Within r2SCAN, monoclinic VTiCrSe$_{4}$ (Cm) (T = 600 K) is found to have a phonon thermal conductivity in the a direction inside one 100 nm grain of 2.0 W m-1 K-1, a lattice thermal conductivity along the b axis within a single 100 nm grain of 2.8 W m-1 K-1 and an intragrain lattice thermal conductivity along c for a grain size of 100 nm of 2.2 W m-1 K-1. orthorhombic FeSr$_{2}$O$_{3}$ (Immm) (T = 300 K) was studied in r2SCAN+U, where its phonon thermal conductivity in the a direction inside one 100 nm grain equals 4.3 W m-1 K-1, its lattice thermal conductivity along the b axis within a single 100 nm grain equals 5.5 W m-1 K-1 and its intragrain lattice thermal conductivity along c for a grain size of 100 nm equals 4.3 W m-1 K-1. triclinic Ge$_{2}$S$_{5}$ (P$\bar{1}$) (T = 300 K) was studied in r2SCAN+rVV10, where its phonon thermal conductivity in the a direction inside one 100 nm grain equals 1.0 W m-1 K-1, its lattice thermal conductivity along the b axis within a single 100 nm grain equals 0.57 W m-1 K-1 and its intragrain lattice thermal conductivity along c for a grain size of 100 nm equals 0.63 W m-1 K-1. Within r2SCAN, hexagonal Sm$_{2}$O$_{3}$ (P$\bar{3}$m1) (T = 600 K) is found to have a phonon thermal conductivity in the a direction inside one 100 nm grain of 2.5 W m-1 K-1, a lattice thermal conductivity along the b axis within a single 100 nm grain of 2.5 W m-1 K-1 and an intragrain lattice thermal conductivity along c for a grain size of 100 nm of 2.2 W m-1 K-1. Within r2SCAN+rVV10, tetragonal TiP$_{2}$S$_{8}$ (P$\bar{4}$n2) (T = 600 K) is found to have a phonon thermal conductivity in the a direction inside one 100 nm grain of 0.90 W m-1 K-1, a lattice thermal conductivity along the b axis within a single 100 nm grain of 0.90 W m-1 K-1 and an intragrain lattice thermal conductivity along c for a grain size of 100 nm of 0.46 W m-1 K-1. weberite-type TaSm$_{3}$O$_{7}$ (C222$_{1}$) (T = 600 K) was studied in r2SCAN, where its phonon thermal conductivity in the a direction inside one 100 nm grain equals 1.3 W m-1 K-1, its lattice thermal conductivity along the b axis within a single 100 nm grain equals 1.5 W m-1 K-1 and its intragrain lattice thermal conductivity along c for a grain size of 100 nm equals 2.0 W m-1 K-1. Ni2Ge (Pnma) (at 600 K) was studied in r2SCAN (remark: metallic, and in good metals electrons carry most of the heat; by r2SCAN, their part is 33 W/(m K) at 300 K; the lattice part leaves out scattering by electrons, so may be too high), where its phonon thermal conductivity in the a direction inside one 100 nm grain equals 1.1 W m-1 K-1, its lattice thermal conductivity along the b axis within a single 100 nm grain equals 1.5 W m-1 K-1 and its intragrain lattice thermal conductivity along c for a grain size of 100 nm equals 1.4 W m-1 K-1. FeAlO(PO4) (P21/c) (at 600 K) was studied in r2SCAN+U, where its phonon thermal conductivity in the a direction inside one 100 nm grain equals 2.3 W m-1 K-1, its lattice thermal conductivity along the b axis within a single 100 nm grain equals 2.6 W m-1 K-1 and its intragrain lattice thermal conductivity along c for a grain size of 100 nm equals 2.5 W m-1 K-1.